La$_3$Sc$_5$O$_{12}$ [Ia$\bar{3}$d] was studied in r²SCAN, where its mean La Bader volume equals 18.1 Å^3, its mean Sc Bader volume equals 9.4 Å^3 and its mean O Bader volume equals 15.3 Å^3.
Within r2SCAN+rVV10, C$_{13}$H$_{11}$NSSe [P$\bar{1}$] is found to have a mean C Bader volume of 11.1 Å^3, a mean H Bader volume of 6.2 Å^3, a mean N Bader volume of 15.4 Å^3, a mean Se Bader volume of 28.9 Å^3 and a mean S Bader volume of 24.6 Å^3.
Ti$_6$Ir$_5$Zn [C2/m] was studied in r²SCAN, where its mean Ti Bader volume equals 9.2 Å^3, its mean Ir Bader volume equals 21.9 Å^3 and its mean Zn Bader volume equals 14.3 Å^3.
Within r²SCAN, Ca$_3$AlSi$_3$ [C2/m] is found to have a mean Ca Bader volume of 14.9 Å^3, a mean Al Bader volume of 11.5 Å^3 and a mean Si Bader volume of 34.1 Å^3.